DFT results

When an In atom (in C10H14InO4; bonded to 4 O, and to 2 O of the surface) of the adsorbed product of the step O-H* + In(acac)3 → O-In(acac)2* + Hacac on hydroxylated (0001) surface of wurtzite ZnO with 5.6 bridging OH groups per nm² (at a coverage of 0.92/nm²) is calculated with HSE06 ΔSCF on r²SCAN+rVV10 geometries (remark: its lab check passed, but had no case like this; the slab has an unscreened polarization field; the slab's own field lowers the top's lines by roughly 0.2 eV against the substrate's; its calibration, in a metal, may not carry over; the product may have lower forms), the E$_B$(In 3d5/2) (adsorbate-free surface E$_{vac}$ = 0, calibrated to one experimental line) is 447.86 eV. We ran r²SCAN ΔSCF on r²SCAN+rVV10 geometries on a surface In atom (bonded to 3 P, and to C of the adsorbate; level with the adsorbate-free surface's top heavy atom) beside the adsorbed product of the step ZnEt2 → ZnEt* + Et* on bare, unpassivated (110) InP (at a coverage of 0.68/nm²) (remark: its lab check passed, but had no case like this; its calibration, in a metal, may not carry over; the product may have lower forms) and found that its E$_B$(In 3d5/2) (adsorbate-free surface E$_{vac}$ = 0, calibrated to one experimental line) is 448.88 eV. When an In atom (bonded to 3 Cl, and to Ir of the surface) of intact adsorbed InCl3 on uncovered (111) face of iridium (at a coverage of 0.98/nm²) is calculated with PBEsol ΔSCF on r²SCAN+rVV10 geometries (remark: its lab check passed, but had no case like this; its calibration, in a metal, may not carry over; at best metastable, as a reacted form is lower), the BE(In 3d5/2) relative to the Fermi edge with single-line experimental calibration is 444.01 eV. We ran PBEsol ΔSCF on r²SCAN+rVV10 geometries on an In atom (bonded to 2 C and O, and to O of the surface) of intact adsorbed InMe2(OiPr) on (101)-oriented α-cristobalite SiO$_2$ with a single-silanol surface concentration of 4.9 × 10¹⁴ cm⁻² (at a coverage of 0.61/nm²) (remark: its lab check passed, but had no case like this; its calibration, in a metal, may not carry over; at best metastable, as a reacted form is lower) and found that its E$_B$(In 3d5/2) (adsorbate-free surface E$_{vac}$ = 0, calibrated to one experimental line) is 450.54 eV. We ran PBEsol ΔSCF on r²SCAN+rVV10 geometries on an In atom (bonded to 3 C, and to O of the surface) of intact adsorbed InMe3 on clean monoclinic HfO$_2$(001) slab (at a coverage of 0.95/nm²) (remark: its lab check passed, but had no case like this; the surface is metastable, as it has a lower form; its calibration, in a metal, may not carry over) and found that its E$_B$(In 3d5/2) (adsorbate-free surface E$_{vac}$ = 0, calibrated to one experimental line) is 450.12 eV. When a surface In atom (bonded to 5 O, and to O of the adsorbate; 0.9 Å below the adsorbate-free surface's top heavy atom) beside intact adsorbed MeOH on clean (111) facet of bixbyite-structured In$_2$O$_3$ (at a coverage of 0.56/nm²) is calculated with PBEsol ΔSCF on r²SCAN+rVV10 geometries (remark: its calibration, in a metal, may not carry over), the E$_B$(In 3d5/2) (adsorbate-free surface E$_{vac}$ = 0, calibrated to one experimental line) is 449.22 eV. When a surface In atom (bonded to 3 As, and to C of the adsorbate; 0.1 Å below the adsorbate-free surface's top heavy atom) beside the adsorbed product of the step ZnEt2 → ZnEt* + Et* on bare, unpassivated (110) InAs (at a coverage of 0.64/nm²) is calculated with r²SCAN ΔSCF on r²SCAN+rVV10 geometries (remark: its lab check passed, but had no case like this; its calibration, in a metal, may not carry over; the product may have lower forms), the E$_B$(In 3d5/2) (adsorbate-free surface E$_{vac}$ = 0, calibrated to one experimental line) is 448.76 eV. We ran PBEsol ΔSCF on r²SCAN+rVV10 geometries on an In atom (bonded to 3 C, and to O of the surface) of intact adsorbed InMe3 on clean anatase TiO$_2$(101) (at a coverage of 0.86/nm²) (remark: its lab check passed, but had no case like this; its calibration, in a metal, may not carry over) and found that its E$_B$(In 3d5/2) (adsorbate-free surface E$_{vac}$ = 0, calibrated to one experimental line) is 448.94 eV. We ran HSE06 ΔSCF on r²SCAN+rVV10 geometries on an In atom (in C2H6In; bonded to 2 C, and to 2 Ge of the surface) of the adsorbed product of the step InMe3 → InMe2* + Me* on pristine p(2×2)-reconstructed Ge(100) with buckled dimers (at a coverage of 0.78/nm²) (remark: its lab check passed, but had no case like this; its calibration, in a metal, may not carry over; the product may have lower forms) and found that its E$_B$(In 3d5/2) (adsorbate-free surface E$_{vac}$ = 0, calibrated to one experimental line) is 448.54 eV. We ran PBEsol ΔSCF on r²SCAN+rVV10 geometries on an In atom (bonded to 3 C, and to O of the surface) of intact adsorbed InMe3 on β-Si$_3$N$_4$ (0001) with surface densities of 6.0 nm⁻² for OH and 6.0 nm⁻² for NH (at a coverage of 0.67/nm²) (remark: its lab check passed, but had no case like this; the surface is metastable, as it has a lower form; its calibration, in a metal, may not carry over) and found that its E$_B$(In 3d5/2) (adsorbate-free surface E$_{vac}$ = 0, calibrated to one experimental line) is 449.48 eV.